DFT results

We ran AM05 on CaRhSn2 in P21/m and found that its electronic density of states near the Fermi level (within about 0.4 eV) is 0.412 states/eV per atom.
We ran DFT-LDA on orthorhombic TiNb3B4 in Pmm2 and found that its electronic density of states near the Fermi level (within about 0.4 eV) is 0.301 states/eV per atom.